First-principles data

formula; case; method; remark; hole capture cross-section σp at 300 K via direct multiphonon emission, defect charge q = 0 before capture [cm²]; hole capture cross-section σp at 150 K via direct multiphonon emission, defect charge q = 0 before capture [cm²]; hole capture cross-section σp at 450 K via direct multiphonon emission, defect charge q = 0 before capture [cm²]; hole capture coefficient Cp at 300 K by direct multiphonon capture, initial charge state 0 [cm³/s]; activation energy of the hole capture cross section near 300 K for charge state 0 [eV]
diamond (C); Ga_C defect, overall spin moment 2 μB when the defect charge is +1, 1 μB when it is 0; HSE06 + one-dimensional multiphonon theory; "the carrier changes its orbital on the way; such values missed their lab check badly, and real capture can be far faster"; 1.5e-14; 2.2e-14; 1.1e-14; 2.2e-07; -0.02